First-principles data

Calculations on the reaction Ru(C2H5)Cp(CO)2* → Ru(CH3CH)Cp(CO)2* + H* on Ru(10-15) precovered with 4.1 C2H5 per nm² (1.69 nm² cell) with optB88-vdW//rev-vdW-DF2 (remark: the same calculation in rev-vdW-DF2 missed its lab check on clean surfaces' barriers) yield a forward barrier E_a,fwd, referenced to the adsorbed reactant of 0.09 eV.
With r2SCAN+rVV10//rev-vdW-DF2, we obtain for the reaction HCOOH* → CHOH* + O* on Ir(111) precovered with 1.2 (EtCp) per nm² (1.61 nm² cell) (remark: the same calculation in rev-vdW-DF2 missed its lab check on clean surfaces' barriers) a forward barrier E_a,fwd, referenced to the adsorbed reactant of 0.76 eV and an E_a,rev (from separately adsorbed products) of 0.61 eV.